compound  case  method  remark  adsorbate binding energy E<sub>b</sub> (more negative = stronger binding) [eV]
tBuNH2 adsorbed on fluorinated monoclinic HfO2(-111), with 18.3 F per nm²  intact molecule, surface coverage 0.76 nm^-2  ωB97M-V//r2SCAN+rVV10  not checked against measurements; the surface is metastable, as it has a lower form; a bond of the surface opens  -1.64